Simulation summary

Compound; Symmetry; Case; Theory; Mean outward shift of the defect site's first shell of neighbours [Å]; Largest shift of a host atom [Å]
Zn2SnGeO6; R3; neutral Ge-on-Zn antisite (site 2 of 2), 40-atom cell; PBE; 0.131; 0.132
fluorite-type lutetium dihydride; No. 225; neutral H vacancy (VH), 24-atom supercell; r²SCAN; -0.002; 0.023
SnFe3; No. 225; neutral Fe antisite on the Sn site (FeSn), 32-atom supercell; PBEsol; -0.151; 0.151
Na3K3B2S6; No. 2; neutral S vacancy (VS) (site 2 of 3), 28-atom supercell; PBEsol; -0.006; 0.346
Al4As3Bi; No. 156; neutral Al vacancy (VAl) (site 3 of 4), 32-atom supercell; PBEsol; -0.461; 1.848
GeSiO4; No. 4; neutral O vacancy (VO) (site 3 of 4), 24-atom supercell; PBEsol; -0.284; 0.516
Cu3Au-type InLa3; -; neutral In vacancy (VIn), 32-atom supercell; r²SCAN; 0.055; 0.055
Al3GaO6; No. 148; neutral Al vacancy (VAl) (site 2 of 2), 40-atom supercell; PBE; 0.152; 0.216
hexagonal CsMgCl3; P63/mmc; neutral Cl vacancy, 30-atom cell; PBE; -0.034; 0.095
AlScYN3; No. 12; neutral Sc vacancy (VSc) (site 1 of 2), 36-atom supercell; PBE; 0.161; 0.187
Mg7SeTe6; No. 166; neutral Te vacancy (VTe) (site 2 of 3), 42-atom supercell; PBE; 0.123; 0.127
TiZrHf2O8; No. 6; neutral Hf vacancy (VHf) (site 2 of 2), 24-atom supercell; PBEsol; 0.118; 1.454